{"compound": "gas-phase dissociation MoMeCl5⁺ (rearranged) → MoMeCl4 + Cl⁺", "method": "ωB97M-V//ωB97X-D3(BJ)", "remark": "not checked against measurements", "E_diss at 0 K [eV]": 7.41}
{"compound": "a-InGaZnO₄ cooled at a rate of 3 × 10¹² K/s", "system": "In atom (bonded to 6 O; 2.82 Å from the defect) at interstitial H (charge -1; as a hydroxyl; nearest metals Zn at 2.3 Å, Ga at 2.3 Å, In at 2.5 Å, Ga at 2.8 Å and In at 2.8 Å)", "method": "r2SCAN", "remark": "such values missed their lab check, which had only other elements; a learned potential made the glass; it may ionize in a larger cell; metals trap two of the electrons, and in HSE06 such forms are almost never as stable as charge +1", "¹¹⁵In NQCC (C_Q) [MHz]": 203, "asymmetry η_Q of the quadrupole coupling tensor": 0.41}
{"compound": "amorphous ternary oxide containing indium and gallium in a mole ratio of 1 to 2", "system": "Ga atom (bonded to 5 O at 1.87 to 2.07 Å), defect-free, melt-quenched sample 1", "method": "LAK on r2SCAN geometries", "remark": "such values missed their lab check; a learned potential made the glass", "⁷¹Ga quadrupole coupling constant (C_Q) [MHz]": 17.7}
{"compound": "gaseous InMeF", "system": "name: fluoro(methyl)indium", "method": "binary-encounter-Bethe (BEB) theory on Hartree-Fock orbitals with an ωB97M-V threshold", "remark": "not checked against measurements", "σ_max (total electron-impact ionization) [Å²]": 7.78, "electron energy at the ionization cross section maximum [eV]": 86}
{"compound": "alpha-bismuth telluride", "system": "Cu_Bi center", "method": "DD-RSH-CAM", "remark": "a further charge may be stable; this method missed its lab check", "maximum stable charge state, q_max [e]": 0.00, "lowest charge state that is stable [e]": -2}
{"compound": "bare MgO(100)", "system": "Cl atom (bonded to Si; one of 3 alike) of intact adsorbed Si2Cl6, coverage 0.71 per nm²", "method": "r2SCAN+rVV10", "remark": "a bond of the surface opens", "Cl-Si bond distance [Å]": 2.07, "vertical distance above the highest heavy atom of the adsorbate-free surface [Å]": 3.1}
{"compound": "amorphous indium gallium zinc oxide with an atomic ratio of In:Ga:Zn = 1:1:4", "system": "O atom (bonded to 1 Ga and 2 Zn; 1.95 Å from the defect) at an O vacancy holding two H (charge +2; as one H on metal and a hydroxyl; the missing O was bonded to 1 In and 3 Zn; nearest metals Zn at 1.9 Å, Zn at 2.0 Å, Zn at 2.4 Å, In at 2.6 Å and Ga at 3.1 Å)", "method": "r2SCAN", "remark": "such values missed their lab check; a learned potential made the glass", "¹⁷O quadrupolar coupling constant C_Q [MHz]": -3.57, "asymmetry η_Q of the quadrupole coupling tensor": 0.55}
{"compound": "a free-standing (101) film of 8 cation layers cut from polar orthorhombic (Pca21) ZrO2", "system": "polar axis c, at +1.5% biaxial strain, with 1 × (OH⁻ added on the positive face and H⁺ added on the negative face) per 38 Å² cell", "method": "r2SCAN+rVV10", "remark": "not checked against measurements", "mean metal–ligand bond distance ⟨d⟩ in metal layer 7 numbered from the positive polar face [Å]": 2.150, "mean metal–ligand bond distance ⟨d⟩ in metal layer 8 numbered from the positive polar face [Å]": 2.079}